DFT results

1. surface reaction Ir(CH2CHCH2)3(ads) → Ir(CH2CHCH2)2(ads) + CH2CHCH2(ads) on CO-covered Ir(111) (5.6 CO per nm²), slab cell with a surface area of 1.61 nm²: optB88-vdW//rev-vdW-DF2 (remark: the same calculation in rev-vdW-DF2 missed its lab check on clean surfaces' barriers; the barrier may be too high, as the path starts above the reactants' lowest state; no saddle was found on the path) energy barrier of the proposed pathway from the adsorbed reactant 0.65 eV
2. the reaction RhCl(CO)2* → Rh(CO)2* + Cl* on Rh(211) precovered with 3.7 Si per nm², 1.07 nm² cell: optB88-vdW//rev-vdW-DF2 (remark: the same calculation in rev-vdW-DF2 missed its lab check on clean surfaces' barriers; a bond is so stretched that an adsorbate may be little more than its pieces; a ligand is bound by another atom than usual; an adsorbed state may be short-lived; it may split as it lands; no saddle, as the path falls straight to the products) energy barrier of the proposed pathway from the adsorbed reactant 0.01 eV
3. the reaction CO* → C* + O* on Al-terminated D023-ZrAl3(110): optB88-vdW//rev-vdW-DF2 (remark: the same calculation in rev-vdW-DF2 missed its lab check; no saddle was found on the path) energy barrier of the proposed pathway from the adsorbed reactant 0.30 eV, E_max of the proposed path vs. gas-phase reactant -0.74 eV
4. elementary step *SiCl3N(CH3)2 → *SiCl2N(CH3)2 + *Cl on tetragonal-phase MoSi2(110) with mixed Mo/Si termination: rev-vdW-DF2 (remark: this method missed its lab check; no saddle was found on the path) energy barrier of the proposed pathway from the adsorbed reactant 0.00 eV, E_max of the proposed path vs. gas-phase reactant -1.71 eV
5. dissociation of Al(CH3)2Cl* into Al(CH3)Cl* and CH3* on the Al/Rh-terminated RhAl(110) surface precovered with 15.8 Rh atoms per nm², slab cell with a surface area of 1.01 nm²: r2SCAN+rVV10//rev-vdW-DF2 (remark: the same calculation in rev-vdW-DF2 missed its lab check on clean surfaces' barriers; an adsorbed state may be short-lived; it may split as it lands; no saddle, as the path falls straight to the products; the top lies below the separated reactants or products) energy barrier of the proposed pathway from the adsorbed reactant -0.03 eV
6. the reaction Cu(P(CH3)3)(acac)* → Cu(P(CH3)3)* + acac* on Al-terminated θ-CuAl2(001) precovered with 2.7 CH3CH(CH2)CH3 per nm², 1.83 nm² cell, acac: acetylacetonate: optB88-vdW//rev-vdW-DF2 (remark: the same calculation in rev-vdW-DF2 missed its lab check on clean surfaces' barriers; the surface itself rearranges; a bond is so stretched that an adsorbate may be little more than its pieces; the layer rearranges into a higher form than its reference, and a lower one may exist; an adsorbed state may be short-lived; it may split as it lands; the search may have missed a lower arrangement of the layer; no saddle, as the path falls straight to the products) energy barrier of the proposed pathway from the adsorbed reactant 0.08 eV
7. Si3H8(a) → SiH3SiHSiH3(a) + H(a) on Si-terminated NbSi2(10-12) predosed to a coverage of 6.5 Br atoms/nm², slab cell with a surface area of 1.53 nm²: rev-vdW-DF2 (remark: this method missed its lab check on clean surfaces' barriers; the surface itself rearranges; an adsorbed state may be short-lived; the layer rearranges into a higher form than its reference, and a lower one may exist; the barrier may be far too high, as the top wasn't joined to the reactant; getting through the layer probably has a higher barrier; no saddle, as the path falls straight to the products) energy barrier of the proposed pathway from the adsorbed reactant 0.95 eV
8. reaction AlH2(Me-amd)* → AlH(Me-amd)* + H* on Al/Sc-terminated Al3Sc(111), Me-amd: N,N'-dimethylacetamidinate: RPBE//rev-vdW-DF2 (remark: no saddle, as the path falls straight to the products; the reactant is unbound in this method, so this means little; the top lies below the separated reactants or products) energy barrier of the proposed pathway from the adsorbed reactant -0.96 eV